{"compound": "Ca2SnS4", "space_group": "Pnma", "method": "HSE", "calculated minimum direct band gap [eV]": 3.45, "calculated E_g (with SOC) [eV]": 3.43, "lab value": "Ca2SnS4 (orthorhombic): band gap = 2.32 eV"}
{"compound": "Rb2TiTeO6", "space_group": "R3", "method": "r²SCAN", "volume [Å³/atom]": 15.9}
{"compound": "tetragonal KLiTe", "space_group": "P4/nmm, no. 129", "method": "r2SCAN+rVV10", "formation energy [eV atom⁻¹]": -1.26}
{"compound": "monoclinic Li5GeP3", "space_group": "C2/c, no. 15", "method": "r²SCAN", "incompressibility [GPa]": 40}
{"compound": "Sr8Pt7TiTe8O48", "space_group": "P312", "method": "r2SCANh", "volume [Å³/atom]": 14.1}
{"compound": "rhombohedral Sr2Cu2In", "space_group": "R-3m, no. 166", "method": "r2SCAN+rVV10", "remark": "the magnetic order is undecided", "maximum local magnetic moment [Bohr magnetons]": 0.01, "μ_0M [T]": 0.02, "magnitude of the spin polarization at the Fermi level [%]": 16}
{"compound": "Ni2V4O9", "space_group": "P-3c1", "system": "(0001) surface", "method": "r2SCAN+rVV10", "vacuum work function [eV]": 3.90}
{"compound": "ReZn15Sn16Sb16P16", "space_group": "P1", "method": "r2SCAN+rVV10", "calculated energy band gap [eV]": 0.00}